When an O atom (bonded to 1 In and 3 Zn; 3.41 Å from the defect) at an O vacancy holding two H (charge +2; as one H on metal and a hydroxyl; the missing O was bonded to 2 In, 1 Ga and 1 Zn; nearest metals In at 2.0 Å, Zn at 2.1 Å, Ga at 2.3 Å, In at 2.8 Å and Zn at 3.2 Å) in a-InGaZnO₄ is calculated with DFT (r2SCAN) (remark: not checked against measurements; a learned potential made the glass; without the cell's charged background, about 0.2 eV higher per unit of positive charge; with the core hole its sign may differ), the O 1s binding energy shift in the initial-state approximation, relative to the O mean in the pristine film is 0.36 eV and the initial-state ΔBE(O 1s) vs. the same atom without the defect is 0.25 eV.